Na2Ca3Al2F14 (I213) by r2SCAN => bulk modulus 62 GPa
CsSc2As2 (I4/mmm) by r²SCAN+rVV10 => bulk modulus 25 GPa
β-Hg2MoO4 by r²SCAN+rVV10 => bulk modulus 37 GPa
Sc4TiN4 (I4/m, tetragonal) by r2SCAN => bulk modulus 178 GPa
Ni2PtIn2Ga4 (P-3m1, trigonal) by r2SCAN => bulk modulus 101 GPa
YCo4B (P6/mmm, hexagonal) by r2SCAN => bulk modulus 165 GPa
Mn3CoAs4 (P-3m1, trigonal) by r2SCAN => bulk modulus 80 GPa
BaSc3Ru2Ge (I4/mmm, tetragonal) by r2SCAN => bulk modulus 72 GPa